ordered Si0.5Ge0.5 (space group Pmma, orthorhombic), [001] axis strained uniaxially by +1.2%; GGA-PBE; softest optical mode frequency at q = 0 (negative if unstable): 100.2 cm^-1
VMnAs2 (space group P-3m1, trigonal); PET-OMat-S (machine-learned potential) (remark: without LO-TO splitting); highest Γ-point phonon frequency: 268 cm^-1